First-principles data

Crystal & Theory & Remark & Closest Mg contact distance at the base of the step [Å] & Magnitude of the Hirshfeld spin moment at the step's foot [μ_B] \\
\hline
single Cu adatom at a type-A step edge (square microfacet) of Mg(0001) & r2SCAN+rVV10 & the adatom is metastable, as it's lower once it enters or rearranges the surface & 2.53 & 0.00 \\